Computed values

TiSTe (space group P63mc) by DFT-HSE06 => calculated electronic band gap 0.00 eV